formula & symmetry & system & theory & remark & directionally averaged hole effective mass (harmonic mean) [m0] \\
\hline
In4Al2As5Sb & P1 & - & mBJ & - & 0.166 \\
KMgLaN$_2$ & P$\bar{4}$m2, no. 115 & P = 3 GPa & GGA-PBE & doubtful: the gap is so narrow that the bands may be inverted & 1.242 \\